Simulation summary

| compound | symmetry | system | theory | remark | result | lab value |
|---|---|---|---|---|---|---|
| 2H-Ag | - | +2% (11-20) biaxial strain | HSE06 | - | theoretical VBM–CBM gap 0.00 eV | unstrained Ag (phase not stated): band gap = 0 eV (a metal, no gap) |
| CaZr2Ni2 | I4/mmm | - | r2SCAN | - | lowest ω_opt(Γ) (< 0 if imaginary) 115.0 1/cm | - |
| CaZnF4 | I41/a | - | PBEsol+D3(BJ) | - | E_form -3.14 eV/atom | - |
| ScGe | Cmcm | +1.6% biaxial strain parallel to (001), zero out-of-plane strain | HSE06 | - | theoretical VBM–CBM gap 0.00 eV | - |
| Ti3S2Te4 | P3m1 | - | BEEF-vdW | - | volume 26.4 Å³ per atom | - |
| NbIr2Cu | P4/mmm | - | PBEsol | - | lowest ω_opt(Γ) (< 0 if imaginary) 81.31 1/cm | - |
| CuSbSn | F-43m | - | PET-OMAD-S (machine-learned potential) | - | E_form 0.04 eV/atom | - |
| SrLaAuSTe2 | Cmcm | -0.8% (001) biaxial strain | r2SCAN | - | theoretical VBM–CBM gap 1.11 eV | - |
| ordered YHf0.75Zr0.25Pb | C2/m | - | optB88-vdW | doubtful: it includes the strain energy of another functional's geometry | E_form -0.29 eV/atom | - |
| V8Rh | I4/mmm | uniaxially strained by -1.2% along [001] | HSEsol | - | volume 12.6 Å³ per atom | - |
| MgGe2 | R-3m | at the lattice parameters of MgSi2 | PBEsol | - | electronic density of states near the Fermi level (within about 0.2 eV) 0.315 states/eV per atom; mean Fermi speed 7.661 10⁵ m/s | - |
| Zr2NbCo2 | Immm | - | MACE-MPA-0 (machine-learned potential) | without LO-TO splitting | highest-frequency Γ mode without LO–TO splitting 242 1/cm | - |
| Co2Fe | C2/c | - | PBEsol+SOC | - | electronic density of states near the Fermi level (within about 0.2 eV) 1.098 states/eV per atom; largest single-site spin moment (m_max) 2.471 Bohr magnetons; highest atom-resolved orbital moment mL in absolute value 0.075 Bohr magnetons | - |
| Pt3SSe3Te2 | P3m1 | - | BEEF-vdW | - | electronic density of states near the Fermi level (within about 0.2 eV) 0.253 states/eV per atom | - |
| In2Al2NP3 | Amm2 | - | r2SCAN | - | volume 20.0 Å³ per atom | - |
| NiPd2In3 | P-3m1 | - | SevenNet-0 (machine-learned potential) | - | E_form -0.37 eV/atom | - |